First-principles data

With DFT-r2SCAN, we obtain for NbNi8 (I4/mmm) a net magnetization of 0.27 μB per atom.

With r2SCAN+U, we obtain for CaFeZrNbO7 (Cc) a net magnetization of 0.00 μB per atom.

Calculations on LaRh2SbAs (P4/nmm) with DFT-r2SCAN yield a net magnetization of 0.00 μB per atom.

With DFT-r2SCAN, we obtain for NaEuP3O9 (P-1) a net magnetization of 0.50 μB per atom.

With DFT-r2SCAN, we obtain for Ba3SrCa4 (Pmn2_1) a net magnetization of 0.01 μB per atom.

With r2SCAN+rVV10, we obtain for FrUSe3 (Pm-3m) a net magnetization of 0.00 μB per atom.

With r2SCAN+rVV10, we obtain for PtVTe2 (P21/c) a net magnetization of 0.00 μB per atom.

With DFT-r2SCAN, we obtain for Ba5Sr24 (R3m) a net magnetization of 0.00 μB per atom.